First-principles data

BeCu5Ge2Hg2Te10 (No. 121); DFT-r2SCAN; net moment: 0.00 μB/atom
AlO3Si (No. 162); DFT-r2SCAN; net moment: 0.00 μB/atom
C3GaHf2Ta2 (No. 194); DFT-r2SCAN; net moment: 0.00 μB/atom
BiGe15Sb31SeZn16 (No. 1); HSEsol; net moment: 0.00 μB/atom
Be3GaAlSi6O18 (P-31c); DFT-r2SCAN; net moment: 0.00 μB/atom
eta-Fe5Si3; DFT-r2SCAN; net moment: 0.00 μB/atom; vs experiment: saturation moment per atom = 0.606 μB (D8_8 (Mn5Si3 type), 0 K)
GaSbSeY2 (No. 166); DFT-r2SCAN; net moment: 0.00 μB/atom
Hg2In8S13Se3Sn (No. 8); r2SCAN+rVV10; net moment: 0.00 μB/atom
AlNaSe2 (No. 15); r2SCAN+rVV10; net moment: 0.00 μB/atom
GeTe2Zr2 (No. 165); r2SCAN+D4; net moment: 0.00 μB/atom
PtS4Ti (No. 10); r2SCAN+rVV10; net moment: 0.00 μB/atom
Te2W (No. 190); r2SCAN+D4; net moment: 0.00 μB/atom
RbTh2Sb3 (P-3m1); r2SCAN+rVV10; net moment: 0.00 μB/atom
Pt5Ga3 (Pmmm); DFT-r2SCAN; net moment: 0.00 μB/atom
CLaN3Th3 (No. 221); DFT-HSE06; net moment: 0.00 μB/atom
F16Sr3Th3 (No. 157); r2SCAN+rVV10; net moment: 0.00 μB/atom
Nd2CuInS5 (Pnma); DFT-r2SCAN (remark: 4f moments left out); net moment: 0.00 μB/atom
La2MgO6Si (No. 148); DFT-r2SCAN; net moment: 0.00 μB/atom
Al4InP5 (No. 36); DFT-r2SCAN; net moment: 0.00 μB/atom
C3La8N12 (No. 162); DFT-HSE06; net moment: 0.00 μB/atom
B2O3 (No. 206); DFT-r2SCAN; net moment: 0.00 μB/atom
Hg2O7Pt2 (No. 227); SCAN (remark: the magnetic order is undecided); net moment: 0.04 μB/atom
BC2N (No. 8); r2SCAN+rVV10; net moment: 0.00 μB/atom
KCu3Ni3Sc(P2O7)4 (P1); r2SCAN+U; net moment: 0.00 μB/atom